First-principles data

| compound | case | functional | remark | result |
|---|---|---|---|---|
| W(110)-(2×1)-O (0.5 ML, threefold hollow sites) | reaction [C6H6N]* + HfCl4 → Cl* + [C6H6N]HfCl3* at a full inhibitor layer of aniline (bound by aniline → C6H6N* + ½ H2; 3.5 per nm²), less one molecule per cell,, at a gas pressure of 10 Pa, in a 1.70 nm² simulation cell | transition-state theory on r²SCAN+rVV10 | not checked against measurements; from a constrained structure, not a true saddle; other bonds change too; the product can fall back, so it assumes a further step that takes 1 s; with estimated vibrations | log10 of the net turnover frequency in s⁻¹ at 150 °C, neglecting competing reactions 4.2; log10 of the net turnover frequency in s⁻¹ at 250 °C, neglecting competing reactions 3.7; log10 of the net turnover frequency in s⁻¹ at 350 °C, neglecting competing reactions 1.2 |
| bare TiN(100) | reaction C2H3O2* + H2 → AcOH + H* at a full inhibitor layer of acetic acid (bound by AcOH → C2H3O2* + ½ H2; 5.6 per nm²), 1.78 nm² cell, gas at 10 Pa | transition-state theory on rev-vdW-DF2//r²SCAN+rVV10 | r2SCAN+rVV10 missed its lab check on layers' densities and losses; a lower path may exist; the saddle may be that of another motion; the top comes before the co-reactant splits | log10 of the net turnover frequency in s⁻¹ at 150 °C, neglecting competing reactions -25.4; log10 of the net turnover frequency in s⁻¹ at 250 °C, neglecting competing reactions -19.1; log10 of the net turnover frequency in s⁻¹ at 350 °C, neglecting competing reactions -14.8; log10 of the net turnover frequency in s⁻¹ at 450 °C, neglecting competing reactions -11.8 |
| clean Cu(111) | reaction [C2F3O2]* + Ru(tmm)(CO)3 → [C2F3O2]Ru(tmm)(CO)2* + CO (Ru(tmm)(CO)3 = tricarbonyl(trimethylenemethane)ruthenium) at a full inhibitor layer of CF3COOH (bound by CF3COOH → C2O2F3* + ½ H2; 6.1 per nm²), at a gas pressure of 10 Pa, in a 1.48 nm² simulation cell | transition-state theory on rev-vdW-DF2//r²SCAN+rVV10 | not checked against measurements; a higher saddle may lie on the way; a spectator ligand has slipped on or left its metal; with estimated vibrations | log10 of the net turnover frequency in s⁻¹ at 150 °C, neglecting competing reactions -32.1; log10 of the net turnover frequency in s⁻¹ at 250 °C, neglecting competing reactions -26.2; log10 of the net turnover frequency in s⁻¹ at 350 °C, neglecting competing reactions -22.1 |
| bare Ru(0001) | reaction Ru(chd)(CO)3 → Ru(chd)(CO)3* (between the inhibitors; Ru(chd)(CO)3 = tricarbonyl(1,3-cyclohexadiene)ruthenium) at a full inhibitor layer of (dimethylamino)trimethylsilane (bound by SiMe3(NMe2) → SiC5H14N* + ½ H2; 1.9 per nm²), 1.57 nm² cell, gas at 10 Pa | transition-state theory on optB88-vdW//r²SCAN+rVV10 | not checked against measurements; from a constrained structure, not a true saddle; may include the layer's own decomposition; the inhibitors move aside, over an unknown barrier; the top may be a constrained point on the way into the layer; with estimated vibrations | log10 of the net turnover frequency in s⁻¹ at 150 °C, neglecting competing reactions 4.2 |
| methylated a-SiO2 slab modeling SiOCH, bearing 2.8 Si-CH3 groups and 1.4 OH groups per nm² | reaction C2H3O2* + N2H4 → AcOH + NHNH2* at a full inhibitor layer of acetic acid (bound by AcOH + OH* → C2H3O2* + H2O; 0.7 per nm²), at a gas pressure of 10 Pa, in a 1.45 nm² simulation cell | transition-state theory on rev-vdW-DF2//r²SCAN+rVV10 | r2SCAN+rVV10 missed its lab check on layers' densities and losses; a higher saddle may lie on the way; one patch of a glass that a learned potential made; the slab may have a lower form | log10 of the net turnover frequency in s⁻¹ at 150 °C, neglecting competing reactions -2.8; log10 of the net turnover frequency in s⁻¹ at 250 °C, neglecting competing reactions -2.3; log10 of the net turnover frequency in s⁻¹ at 350 °C, neglecting competing reactions -2.0; log10 of the net turnover frequency in s⁻¹ at 450 °C, neglecting competing reactions -1.7 |
| OH-terminated amorphous HfO2 (6.7 OH nm⁻²) | reaction O-H* + MoCp2H2 → O-MoH2(C5H5)* + CpH (MoCp2H2 = bis(cyclopentadienyl)dihydridomolybdenum), at a gas pressure of 10 Pa, in a 1.19 nm² simulation cell | transition-state theory on rev-vdW-DF2//r²SCAN+rVV10 | this method missed its lab check on sticking probabilities; an upper limit; one patch of a glass that a learned potential made | log10 of the net turnover frequency in s⁻¹ at 150 °C, neglecting competing reactions -11.7; log10 of the net turnover frequency in s⁻¹ at 250 °C, neglecting competing reactions -9.7; log10 of the net turnover frequency in s⁻¹ at 350 °C, neglecting competing reactions -8.4; log10 of the net turnover frequency in s⁻¹ at 450 °C, neglecting competing reactions -7.4 |
| Mo(110)-(2×1)-O (0.5 ML, threefold hollow sites) | reaction C4H9S* → C4H9* + S* at a full inhibitor layer of butanethiol (bound by BuSH → C4H9S* + ½ H2; 5.0 per nm²), surface cell area 1.82 nm² | transition-state theory on rev-vdW-DF2//r²SCAN+rVV10 | r2SCAN+rVV10 missed its lab check on layers' densities and losses; the loss may only thin the layer; the product can fall back, so it assumes a further step that takes 1 s; the products may lie far above their lowest places; with estimated vibrations | log10 of the net turnover frequency in s⁻¹ at 150 °C, neglecting competing reactions -4.1; log10 of the net turnover frequency in s⁻¹ at 250 °C, neglecting competing reactions -3.4; log10 of the net turnover frequency in s⁻¹ at 350 °C, neglecting competing reactions -2.9; log10 of the net turnover frequency in s⁻¹ at 450 °C, neglecting competing reactions -2.6 |